At the PBEsol0 level, InGa2Al2Sb5 (I-4m2) shows a stiffness matrix element C33 of 88.58 GPa, a stiffness matrix element C44 of 41.07 GPa, a Voigt-Reuss-Hill Poisson ratio ν_VRH of 0.262, an empirically estimated Vickers hardness of 4.919 GPa, a longitudinal wave velocity of the polycrystalline aggregate of 4.412 km/s and a polycrystalline shear wave velocity of 2.506 km/s. At the vdW-DF3-opt2 level, NaZn2AlS4 (I-42m) shows a stiffness matrix element C33 of 67.34 GPa, a stiffness matrix element C44 of 29.37 GPa, a Voigt-Reuss-Hill Poisson ratio ν_VRH of 0.352, a longitudinal wave velocity of the polycrystalline aggregate of 5.359 km/s, a polycrystalline shear wave velocity of 2.558 km/s and a Debye temperature (elastic) of 310.1 K. At the GGA-PBEsol level, Ba3PtO4 (I4/mmm) shows a stiffness matrix element C33 of 115.2 GPa, a stiffness matrix element C44 of 11.36 GPa and a Voigt-Reuss-Hill Poisson ratio ν_VRH of 0.337. At the HSE06 level, MgHfSb (P4/nmm) shows a stiffness matrix element C33 of 165.0 GPa, a stiffness matrix element C44 of 38.13 GPa, a Voigt-Reuss-Hill Poisson ratio ν_VRH of 0.256, a longitudinal wave velocity of the polycrystalline aggregate of 4.205 km/s, a polycrystalline shear wave velocity of 2.407 km/s and a Debye temperature (elastic) of 281.1 K. According to GGA-PBEsol, Zn6S3Se2Te (R3m) has a stiffness matrix element C33 of 126.9 GPa, a stiffness matrix element C44 of 25.16 GPa, a Voigt-Reuss-Hill Poisson ratio ν_VRH of 0.306, a longitudinal wave velocity of the polycrystalline aggregate of 4.645 km/s, a polycrystalline shear wave velocity of 2.458 km/s and a Debye temperature (elastic) of 293.6 K. According to GGA-PBEsol, LiAgPb2I6 (R3) has a stiffness matrix element C33 of 28.96 GPa, a stiffness matrix element C44 of 7.44 GPa, a Voigt-Reuss-Hill Poisson ratio ν_VRH of 0.370, a longitudinal wave velocity of the polycrystalline aggregate of 2.262 km/s, a polycrystalline shear wave velocity of 1.027 km/s and a Debye temperature (elastic) of 104.3 K. According to GGA-PBEsol, Zr3RuPd2Al3 (P-62m) has a stiffness matrix element C33 of 198.6 GPa, a stiffness matrix element C44 of 57.15 GPa, a Voigt-Reuss-Hill Poisson ratio ν_VRH of 0.402, a longitudinal wave velocity of the polycrystalline aggregate of 5.137 km/s, a polycrystalline shear wave velocity of 2.084 km/s and a Debye temperature (elastic) of 271.7 K. At the GGA-PBEsol level, Sc4InAl (P-6m2) shows a stiffness matrix element C33 of 140.0 GPa, a stiffness matrix element C44 of 47.13 GPa, an intraband plasma frequency ω_p (isotropic average) of 2.930 eV, a Drude plasma frequency for light polarized in the basal plane of 2.497 eV, a c-axis Drude plasma frequency of 3.646 eV and a direction-averaged ρλ of 13.48 10⁻¹⁶ Ω m². At the GGA-PBEsol level, CuNiP (P4/nmm) shows a stiffness matrix element C33 of 318.7 GPa, a stiffness matrix element C44 of 7.47 GPa, an intraband plasma frequency ω_p (isotropic average) of 5.695 eV, a Drude plasma frequency for light polarized in the basal plane of 5.861 eV, a c-axis Drude plasma frequency of 5.347 eV and a direction-averaged ρλ of 7.644 10⁻¹⁶ Ω m². At the GGA-PBEsol level, Al3ScO6 (R-3) shows a stiffness matrix element C33 of 295.4 GPa, a stiffness matrix element C44 of 110.3 GPa, a Voigt-Reuss-Hill Poisson ratio ν_VRH of 0.323, a longitudinal wave velocity of the polycrystalline aggregate of 9.144 km/s, a polycrystalline shear wave velocity of 4.675 km/s and a Debye temperature (elastic) of 731.8 K. At the GGA-PBEsol level, TiTa4NbC6 (P3m1) shows a stiffness matrix element C33 of 570.1 GPa, a stiffness matrix element C44 of 258.8 GPa, a Voigt-Reuss-Hill Poisson ratio ν_VRH of 0.220, a longitudinal wave velocity of the polycrystalline aggregate of 7.213 km/s, a polycrystalline shear wave velocity of 4.324 km/s and a Debye temperature (elastic) of 644.5 K. According to HSE06, LaCuSn (P6_3mc) (remark: doubtful) has a stiffness matrix element C33 of 86.24 GPa, a stiffness matrix element C44 of 48.61 GPa, a Voigt-Reuss-Hill Poisson ratio ν_VRH of 0.226, a longitudinal wave velocity of the polycrystalline aggregate of 4.282 km/s, a polycrystalline shear wave velocity of 2.549 km/s and a Debye temperature (elastic) of 286.6 K. At the HISS level, SrSiP2 (I-42d) shows a stiffness matrix element C33 of 58.95 GPa, a stiffness matrix element C44 of 32.00 GPa, a highest Gamma-point phonon wavenumber of the calculated cell of 519.0 1/cm, a Voigt-Reuss-Hill Poisson ratio ν_VRH of 0.297, a longitudinal wave velocity of the polycrystalline aggregate of 5.628 km/s and a polycrystalline shear wave velocity of 3.024 km/s. At the GGA-PBEsol level, Nb3W3Ge2Si (P-62m) shows a stiffness matrix element C33 of 327.1 GPa, a stiffness matrix element C44 of 139.6 GPa, a Voigt-Reuss-Hill Poisson ratio ν_VRH of 0.290, a longitudinal wave velocity of the polycrystalline aggregate of 5.727 km/s, a polycrystalline shear wave velocity of 3.112 km/s and a Debye temperature (elastic) of 414.3 K. According to GGA-PBEsol, Ta4Nb3W (P4/mmm) has a stiffness matrix element C33 of 299.0 GPa, a stiffness matrix element C44 of 56.05 GPa, a Voigt-Reuss-Hill Poisson ratio ν_VRH of 0.373, a longitudinal wave velocity of the polycrystalline aggregate of 4.492 km/s, a polycrystalline shear wave velocity of 2.023 km/s and a Debye temperature (elastic) of 262.6 K. According to GGA-PBEsol, MgCdS2 (I-42d) has a stiffness matrix element C33 of 73.52 GPa, a stiffness matrix element C44 of 26.37 GPa, a Voigt-Reuss-Hill Poisson ratio ν_VRH of 0.365, a longitudinal wave velocity of the polycrystalline aggregate of 4.851 km/s, a polycrystalline shear wave velocity of 2.238 km/s and a Debye temperature (elastic) of 261.6 K. At the GGA-PBEsol level, Be5Ti (P6/mmm) shows a stiffness matrix element C33 of 302.1 GPa, a stiffness matrix element C44 of 169.0 GPa, a Voigt-Reuss-Hill Poisson ratio ν_VRH of 0.110, a longitudinal wave velocity of the polycrystalline aggregate of 10.62 km/s, a polycrystalline shear wave velocity of 7.028 km/s and a Debye temperature (elastic) of 1090 K. According to GGA-PBEsol, TiPdAl (P-62m) has a stiffness matrix element C33 of 131.2 GPa, a stiffness matrix element C44 of 72.04 GPa, a Voigt-Reuss-Hill Poisson ratio ν_VRH of 0.344, a longitudinal wave velocity of the polycrystalline aggregate of 5.612 km/s, a polycrystalline shear wave velocity of 2.735 km/s and a Debye temperature (elastic) of 369.2 K. At the GGA-PBEsol level, Pb3SnSTe3 (R3m) shows a stiffness matrix element C33 of 68.85 GPa, a stiffness matrix element C44 of 47.41 GPa, a Voigt-Reuss-Hill Poisson ratio ν_VRH of 0.252, a longitudinal wave velocity of the polycrystalline aggregate of 3.338 km/s, a polycrystalline shear wave velocity of 1.921 km/s and a Debye temperature (elastic) of 202.8 K. At the rVV10 level, Sn3S3Se2Te (R3) shows a stiffness matrix element C33 of 32.03 GPa, a stiffness matrix element C44 of 8.51 GPa and a Voigt-Reuss-Hill Poisson ratio ν_VRH of 0.296. At the GGA-PBEsol level, Ta5Rh (P4/mmm) shows a stiffness matrix element C33 of 310.9 GPa, a stiffness matrix element C44 of 80.11 GPa, a Voigt-Reuss-Hill Poisson ratio ν_VRH of 0.366, a longitudinal wave velocity of the polycrystalline aggregate of 4.362 km/s, a polycrystalline shear wave velocity of 2.004 km/s and a Debye temperature (elastic) of 261.8 K. According to GGA-PBEsol, Cd3ZnSe2Te2 (R3m) has a stiffness matrix element C33 of 80.93 GPa, a stiffness matrix element C44 of 14.51 GPa, a Voigt-Reuss-Hill Poisson ratio ν_VRH of 0.344, a longitudinal wave velocity of the polycrystalline aggregate of 3.508 km/s, a polycrystalline shear wave velocity of 1.712 km/s and a Debye temperature (elastic) of 185.2 K. At the GGA-PBEsol level, Sc4In2O (I4/mmm) shows a stiffness matrix element C33 of 147.9 GPa, a stiffness matrix element C44 of 13.81 GPa, a Voigt-Reuss-Hill Poisson ratio ν_VRH of 0.319, a longitudinal wave velocity of the polycrystalline aggregate of 5.062 km/s, a polycrystalline shear wave velocity of 2.611 km/s and a Debye temperature (elastic) of 321.4 K. According to GGA-PBEsol, epsilon-Ti2N (P42/mnm) has a stiffness matrix element C33 of 458.3 GPa, a stiffness matrix element C44 of 148.4 GPa and a Voigt-Reuss-Hill Poisson ratio ν_VRH of 0.256. According to GGA-PBEsol, Zr2TiAg (P4_2/mmc) has a stiffness matrix element C33 of 217.0 GPa, a stiffness matrix element C44 of 36.63 GPa, a Voigt-Reuss-Hill Poisson ratio ν_VRH of 0.322, a longitudinal wave velocity of the polycrystalline aggregate of 4.946 km/s, a polycrystalline shear wave velocity of 2.534 km/s and a Debye temperature (elastic) of 315.6 K. At the GGA-PBEsol level, Y2HfO3 (I4/mmm) shows a stiffness matrix element C33 of 317.6 GPa, a stiffness matrix element C44 of 27.43 GPa, an intraband plasma frequency ω_p (isotropic average) of 7.268 eV, a Drude plasma frequency for light polarized in the basal plane of 7.841 eV, a c-axis Drude plasma frequency of 5.958 eV and a direction-averaged ρλ of 7.604 10⁻¹⁶ Ω m². According to GFN1-xTB (tight binding), TiWSSe3 (P3m1) (remark: doubtful: it relaxed to a cell whose proportions differ from the given one's by over 8%) has a stiffness matrix element C33 of 89.11 GPa, a stiffness matrix element C44 of 18.67 GPa and a Voigt-Reuss-Hill Poisson ratio ν_VRH of 0.261. At the GGA-PBEsol level, ZrTiNi2Ge4 (P4mm) shows a stiffness matrix element C33 of 194.4 GPa, a stiffness matrix element C44 of 95.27 GPa, a Voigt-Reuss-Hill Poisson ratio ν_VRH of 0.262, a longitudinal wave velocity of the polycrystalline aggregate of 5.586 km/s, a polycrystalline shear wave velocity of 3.172 km/s and a Debye temperature (elastic) of 425.9 K. According to LDA, InBPAs (P3m1) has a stiffness matrix element C33 of 248.8 GPa, a stiffness matrix element C44 of 41.14 GPa, a Voigt-Reuss-Hill Poisson ratio ν_VRH of 0.268, an empirically estimated Vickers hardness of 7.330 GPa, a longitudinal wave velocity of the polycrystalline aggregate of 5.447 km/s and a polycrystalline shear wave velocity of 3.065 km/s. At the rVV10 level, ZnPSe3 (R-3) shows a stiffness matrix element C33 of 35.36 GPa, a stiffness matrix element C44 of 7.11 GPa, a highest Gamma-point phonon wavenumber of the calculated cell of 434.3 1/cm and a Voigt-Reuss-Hill Poisson ratio ν_VRH of 0.296. At the LDA level, CaTa2O6 (P4/mmm) shows a stiffness matrix element C33 of 504.2 GPa, a stiffness matrix element C44 of 51.67 GPa, a Voigt-Reuss-Hill Poisson ratio ν_VRH of 0.310, a longitudinal wave velocity of the polycrystalline aggregate of 7.087 km/s, a polycrystalline shear wave velocity of 3.720 km/s and a Debye temperature (elastic) of 525.8 K. According to GGA-PBEsol, SrZn2AlSi (I4mm) has a stiffness matrix element C33 of 135.3 GPa, a stiffness matrix element C44 of 58.05 GPa, an intraband plasma frequency ω_p (isotropic average) of 4.525 eV, a Drude plasma frequency for light polarized in the basal plane of 5.096 eV, a c-axis Drude plasma frequency of 3.079 eV and a direction-averaged ρλ of 20.82 10⁻¹⁶ Ω m².